First-principles data

Q: What does DFT-r2SCAN give for a Sn-for-La substitution in hexagonal La$_2$O$_3$ in P$\bar{3}$m1 (total magnetic moment 0 μB for q = +1 and 1 μB for q = 0, metastable configuration at q = +1) (remark: one charge is never the lowest (negative U); this method missed its lab check)?
A: The (+1/0) thermodynamic transition level above the valence band edge is 2.07 eV and the donor ionization energy (+1/0) is 2.15 eV.

Task: estimate the optB86b-vdW result for monolayer HfSe2 on a polar monolayer of CuBiP2Se6 (√3×√3 on 1×1 cells, rotated by 30°, the polar layer strained to fit, the polar layer's dipole away from HfSe2, which lies on its side without the Cu) (remark: not checked against measurements).
Answer: E$_{VBM}$(HfSe$_2$) − E$_{VBM}$(polar layer) 0.301 eV, HfSe$_2$ VB edge position relative to E$_{vac}$ below the polar layer -5.219 eV, CBO (HfSe$_2$ CBM minus polar-layer CBM) -0.481 eV and conduction band edge E$_c$ of HfSe$_2$ with respect to the vacuum level beneath the polar layer -4.703 eV

Task: estimate the LC-ωPBE-D3(BJ)/SMD//B3LYP-D4 with no outer waters and a literature proton hydration energy result for [Mn(C$_6$H$_5$N$_3$)(H$_2$O)$_5$]²⁺(aq) ⇌ [Mn(C$_6$H$_4$N$_3$)(H$_2$O)$_5$]⁺(aq) + H⁺(aq) (ligand, in any protonation state: benzotriazole) (remark: the same calculation in ωB97M-V/SMD missed its lab check; the method's mean absolute error on like measurements is 4.1 log units; a structure keeps a stray imaginary mode).
Answer: dissociation constant (pKa, 25 °C) 8.1

Q: What does DFT-HSE06 give for O_i near the SiO$_2$/4H-SiC(0001) and (000-1) interfaces (structure model 3) (0.1 Å into the 4H-SiC from interface 1, the Si face, (0001), of 4H-SiC against SiO2, bonded to 1 C + 1 Si at charge 0) (remark: one site in one model; shallow levels aren't counted)?
A: The lowest-energy charge state throughout the 4H-SiC gap is 0.00 e.

Q: What does RPBE//r2SCAN+rVV10 give for the reaction Ba* + 2 F* + 2 HCl(g) → Ba vacancy + BaCl2(g) + 2 HF(g) at a top Ba atom (originally bonded to 7 F) on BaF$_2$ (111) surface (1.48 nm² supercell) (remark: r2SCAN+rVV10 missed its lab check on which materials etch)?
A: The overall reaction energy per atom removed is 3.95 eV.

Task: estimate the DFT-r2SCAN result for the 102 O atoms in a-InGaZnO (In:Ga:Zn = 1:4:1) (defect-free, melt-quenched sample 7) (remark: not checked against measurements; a learned potential made the glass).
Answer: O 1s XPS binding energy shift from the all-O average (initial-state approximation, mean of the 3 sites coordinated to 2 Ga) -0.46 eV, average initial-state O 1s binding energy shift of the 14 atoms bonded to 2 Ga and 1 Zn, relative to the average over all O atoms -0.11 eV, average initial-state O 1s binding energy shift of the 3 atoms bonded to 2 Ga and 2 Zn, relative to the average over all O atoms 0.08 eV, O 1s XPS binding energy shift from the all-O average (initial-state approximation, mean of the 22 sites coordinated to 3 Ga) 0.16 eV, average initial-state O 1s binding energy shift of the 5 atoms bonded to 3 Ga and 1 Zn, relative to the average over all O atoms 0.06 eV and O 1s XPS binding energy shift from the all-O average (initial-state approximation, mean of the 3 sites coordinated to 4 Ga) 0.44 eV

Task: estimate the r2SCAN-D4/SMD//B3LYP-D4 result for the aqueous cleavage of the Si-N bond of Si(NH2)2(OH)-NHSiH3 (a cluster model of silicon nitride) by HF2⁻ (1 further explicit water, etchant at 1 mol/L, associative path) (remark: this method missed its lab check; the change with temperature is unreliable; probably overstates the barrier, as another protonated group would leave first; with so few waters the barrier may be far off; ωB97M-V's Si-N barriers are far below those from measured etch rates).
Answer: log10 of the per-bond transition state theory rate in s⁻¹ at 80 °C in 1 M etchant 3.6

Q: What does DFT-r2SCAN give for Sn impurity at the Ru(0001)/Ti(0001) CSL interface (one solute atom per 1.01 nm², with Ti strained 2.2% and 2.2% to fit a 16:13 surface-cell match at 13.9° rotation) (remark: not checked against measurements; an idealized interface, with no sites tried inside the Ti; the conductor would break within itself first)?
A: The solute free-surface segregation energy, Ru fracture surface vs bulk Ru substitutional site (negative if favourable) is -2.50 eV.

Task: estimate the HISS result for H_i in the interfacial region of HfO$_2$ on Si(001) (0.7 Å into the amorphous HfO2 from interface 1, the upper (001) face of Si against HfO2, bonded to 1 O at charge +1, bonded to 1 Hf + 1 Si at charge -1) (remark: one site in one model; its rebonding leaves an atom further out short of a bond; its depth differs with its charge; the same calculation in HSE06 missed its lab check).
Answer: effective electron correlation energy, U_eff, of the defect in charge state 0 -2.65 eV

Q: What does PBE0-D3(BJ)//ωB97X-D3(BJ) give for the reactant complex of the gas-phase reaction WCl5 + cyclo[OSiH2OSiH2OSiH2OSiH2] → W(OSiH2OSiH2OSiH2OSiH2Cl)Cl4 (doublet; second reactant: a molecular model of a siloxane ring of four Si; surface modeled: silica) (remark: not checked against measurements; strong spin-orbit coupling is left out)?
A: The enthalpy minus the summed enthalpies of the isolated reactants, all at 298 K is -44.3 kJ/mol.

Task: estimate the rev-vdW-DF2 result for an ordered monolayer of the phosphonic acid C6H6F9O3P (R-PO(OH)2 → RPO3H* + H*, R = 1H,1H,2H,2H-perfluorohexyl, H* on a surface anion) on unmodified GaN (10$\bar{1}$0) surface (2.43 molecules/nm², 2 per cell) (remark: this kind of calculation missed its lab check; protons moved, so the layer isn't quite the equation's product).
Answer: monolayer thickness (top atom of the uncoated surface to top atom of the molecules, excluding H) 8.0 angstrom

Q: What does BEEF-vdW on rev-vdW-DF2 geometries give for an ordered monolayer of the carboxylic acid C7H5F9O2 (R-COOH → RCOO* + ½ H2, R = 1H,1H,2H,2H-perfluorohexyl) on clean Mo(110) (2.38 molecules/nm², 1 per cell) (remark: this kind of calculation missed its lab check; such changes were mostly too negative; a carboxylate has bent over, and binds through its carbon too)?
A: The work-function modification Δϕ due to the coating is 0.56 eV.

Q: What does r2SCAN ΔSCF on r2SCAN+rVV10 geometries give for a surface Cu atom (bonded to 9 Cu, and to N of the adsorbate; 0.2 Å above the adsorbate-free surface's top heavy atom; one of 2 alike) beside intact adsorbed Sn(NMe2)4 on clean Cu(111) (areal coverage of 0.67 per square nanometer) (remark: its lab check passed, but had no case like this; partly dissociated, with a bond stretched by over 18%; at best metastable, as a reacted form is lower)?
A: The Cu 2p3/2 core-level binding energy relative to E$_F$ (calibrated against one experimental peak) is 932.49 eV, the E$_B$(Cu 2p3/2) − E$_B$(substrate Cu 2p3/2) is -0.32 eV, the Cu 2p3/2 BE shift from the substrate line (initial-state part only) is -0.12 eV and the Cu 2p3/2 final-state shift vs. the substrate line is -0.20 eV.

Q: What does DFT-HSE06 give for Mn on Al's site in wurtzite AlN in P63mc (charge 0, spin 2, about C3v symmetry, nucleus: N with 3 Al at 1.86 to 1.89 Å and 1 Mn at 1.99 Å, 1.99 Å from the atom with the most spin, mean of 3 alike)?
A: The spin-up minus spin-down p occupation in the atom's PAW sphere is 0.022 electrons.

Q: What does HSE06 on r2SCAN geometries give for an O atom (bonded to 1 In, 1 Ga and 1 Zn; to 2 Ga and 1 Zn without the defect; 2.23 Å from the defect) at interstitial H (charge -1; as H on metal; nearest metals Ga at 1.6 Å, Ga at 1.9 Å, Zn at 3.1 Å, In at 3.1 Å and Ga at 3.4 Å) in a-InGaZnO (In:Ga:Zn = 2:1:2) (remark: such values missed their lab check; a learned potential made the glass; usually not the lowest form at this charge; includes a lasting rearrangement of the glass)?
A: The ¹⁷O quadrupole coupling constant (C_Q) is 5.38 MHz.

Task: estimate the HSE06-D3(BJ)//r2SCAN+rVV10 result for the reaction O-Sn(NMe2)3* + O3 → O-Sn(NMe2)2(NMeCH2-OOOH)* (oxidant's insertion; following O-H* + Sn(NMe2)4 → O-Sn(NMe2)3* + HNMe2; the grafted Sn is bonded to one O and one OH of the surface) on hydroxylated rutile-SnO$_2$(110) carrying 4.7 terminal OH nm⁻² and 4.7 bridging OH nm⁻² (1.29 nm² supercell) (remark: not checked against measurements; its electronic state is in doubt; one determinant describes ozone poorly; sensitive to the slab's thickness; the starting surface has a lower form).
Answer: E$_a$ (relative to an intermediate) 0.35 eV, transition state energy with respect to the isolated reactants -0.45 eV and reverse activation energy 2.28 eV

Q: What does optB88-vdW//rev-vdW-DF2 give for the reaction Sc(Me-amd)Cp2* → Sc(cyclo[CCHCHCHCH])(Me-amd)(Cp)* + H* on Al/Sc-terminated Al3Sc(111) precovered with 2.5 CH3CH(CH2)CH3 per nm² (2.03 nm² cell, Me-amd: N,N'-dimethylacetamidinate) (remark: the same calculation in rev-vdW-DF2 missed its lab check on clean surfaces' barriers; any barrier to entering the layer is left out)?
A: The transition-state energy referenced to the vapour-phase reactant is -0.27 eV.

Task: estimate the DFT-PBEsol result for the band of the bend of CH bonded to two C and Ru (mixed with the C-C stretch of CH bonded to two C and Ru; the 4th highest in wavenumber of 6 such; 2 modes per cell) at the reacting site after the step RuCp2 → Ru(C5H5)* + C5H5* on clean Al(111) (1.1 nm² surface cell) (remark: not checked against measurements; the product may have lower forms).
Answer: absolute IR intensity A per cell (E-field perpendicular to the surface) 0.1 km/mol

Q: What does r2SCAN+rVV10 give for In-substituted Zn$_{0.67}$Mg$_{0.33}$O in the rocksalt structure (cation-site occupancy: 4.17% In, 2.08% compensating vacancies) (unstressed, disorder represented by a single Zn$_{29}$Mg$_{16}$In$_2$O$_{48}$ quasirandom cell) (remark: not checked against measurements)?
A: The a is 4.252 angstrom.

Q: What does DFT-r2SCAN give for a Zn atom (neighbours O at 1.93, 1.96 and 2.03 Å; H at 1.60 Å; nearest metal Zn at 2.91 Å; 1.6 Å from the defect) at an O vacancy holding two H (charge 0; as two H on metals; the missing O was bonded to 4 Zn; nearest metals Zn at 1.6 Å, Zn at 1.8 Å, Zn at 2.3 Å, Zn at 2.6 Å and Zn at 3.4 Å) in amorphous gallium-zinc oxide (1:2 Ga:Zn) (remark: such values missed their lab check; a learned potential made the glass)?
A: The ⁶⁷Zn NMR quadrupolar coupling parameter C_Q is 27.5 MHz and the EFG tensor asymmetry is 0.16.

Task: estimate the harmonic transition-state theory on optB88-vdW//rev-vdW-DF2 result for the reaction Ti(N(CH3)2)2Cl2* → Ti(N(CH3)2)2Cl* + Cl* on Si-terminated C54-TiSi2(111) precovered with 5.1 I per nm² (1.36 nm² cell) (remark: the same calculation in rev-vdW-DF2 missed its lab check on clean surfaces' barriers; the barrier may be too high, as the path starts above the reactants' lowest state; the layer rearranges into a higher form than its reference, and a lower one may exist; any barrier to entering the layer is left out; may be too fast, as any rise to the separated fragments isn't counted).
Answer: log10 of the unblocked reaction probability per gas-surface encounter at 300 °C (no blocking by the layer) -2.0

Task: estimate the ωB97M-V/SMD//B3LYP-D4 result for the first transition state in the aqueous oxidation of the Si-Si bond of Si(OH)3-SiF3 (a cluster model of silicon) by peracetic acid (3 further explicit waters, etchant at 1 mol/L, multistep oxidation; at this point: Si-O forms and H transfer).
Answer: Wiberg bond order between the central Si and the leaving Si 0.80, central Si atomic charge (IAO) 1.51 e and leaving Si atom charge (IAO) 1.54 e

Task: estimate the r2SCAN+rVV10 result for Co_5 on clean RuAl(110) (minimum-energy configuration found, non-reacted with the surface) (remark: this method missed its lab check; a larger cell may hold a lower, longer shape; the program warned about an electronic state; the slab's magnetism may be an artefact).
Answer: single-atom removal energy, referenced to an isolated adatom on the surface 0.54 eV

Task: estimate the HSE06-D3(BJ) on r2SCAN+rVV10 geometries result for a bilayer of α-In2Se3-type In2Te3 (fourfold side down) in AbBcA CaAbC stacking (bottom-up stacking notation, uppercase anions) (remark: not checked against measurements; a layer's own planes slip at some shifts, so it may keep its form only by symmetry).
Answer: potential step ΔV (upper minus lower vacuum) -1985.6 mV